With r2SCAN+rVV10, we obtain for Ca₃In₂As₄ [#58] (for T = 600 K) a cubic anharmonicity of the forces at classical thermal amplitudes as a percentage of the harmonic term of 27, a percent 4-phonon contribution to τ⁻¹ of heat-carrying phonons of 19 and a wave-like tunneling share of κ_L in percent of 23.

Calculations on lithium vanadium diphosphate [#4] with r2SCAN+U yield a hull distance of 0.0 meV/atom and a ρ of 2.96 g cm⁻³.

Calculations on TiCr2 [Fd-3m] (at 600 K) with DFT-r2SCAN (remark: metallic, and in good metals electrons carry most of the heat; by r2SCAN, their part is 52 W/(m K) at 300 K; the lattice part leaves out scattering by electrons, so may be too high) yield a lattice heat conductivity of 54 W/m·K, a lattice contribution to thermal conductivity in the isotopically pure limit of 62 W/m·K, a lattice thermal conductivity at a grain size of 100 nm of 35 W/m·K, a thermal diffusivity α (lattice only) of 18 mm²/s, an isochoric heat capacity Cv of 3.04 MJ/(m³ K) and a heat-capacity-weighted phonon–phonon linewidth in per cent of frequency of 0.21.

With DFT-r2SCAN, we obtain for La2Bi2O7 [Fd-3m] a B_0 of 136 GPa.

With DFT-r2SCAN, we obtain for AgB₄O₆F [#5] a formation energy per atom of -2.34 eV/atom.

Calculations on NaSbP₂S₆ [#4] with DFT-r2SCAN yield an ε(0) of 14.2.

Calculations on AgMn₂InTe₄ [#121] with r2SCAN+rVV10 yield a formation energy per atom of -0.43 eV/atom.

With r2SCAN+SOC, we obtain for holes in Ba4Sn2O [P21/m] (remark: The undoped crystal's own electrons and holes change the coefficient by 10 μV/K or more up to 10²⁰ per cm³ at 300 K, up to 10²⁰ at 600 K and up to 10²⁰ at 900 K, and the second set's often at heavier doping and lower temperature too. Those values, of which some even have their sign reversed, hang on the overlap, and on giving electrons and holes the same relaxation time. r2SCAN can close a real gap. HSE06 gives these bands no gap) a S (300 K, doping 1e+18 cm⁻³) of -17 μV K⁻¹, a S (300 K, doping 1e+19 cm⁻³) of -8 μV K⁻¹, a S (300 K, doping 1e+20 cm⁻³) of 50 μV K⁻¹ and a S (300 K, doping 1e+21 cm⁻³) of 10 μV K⁻¹.

With r2SCAN+SOC, we obtain for holes in CsTaB2O6 [Pmn21] a S (600 K, doping 1e+18 cm⁻³) of 796 μV K⁻¹, a S (600 K, doping 1e+19 cm⁻³) of 598 μV K⁻¹, a S (600 K, doping 1e+20 cm⁻³) of 399 μV K⁻¹ and a S (600 K, doping 1e+21 cm⁻³) of 200 μV K⁻¹.

With DFT-r2SCAN, we obtain for monazite-type bismuth orthophosphate a highest polar LO phonon frequency of 1155 cm⁻¹.

Calculations on Ba₄Ti₃O₁₀ [#42] with DFT-r2SCAN yield a mean phonon frequency ⟨ω⟩ for Ba atoms of 115 cm⁻¹, a mean phonon frequency ⟨ω⟩ for Ti atoms of 303 cm⁻¹ and a mean phonon frequency ⟨ω⟩ for O atoms of 378 cm⁻¹.

With HSE06+SOC, we obtain for MgAs₄ [#92] an intrinsic electrical conductivity divided by the relaxation time at 900 K of 0.0014 ×10¹⁸ per Ω m s.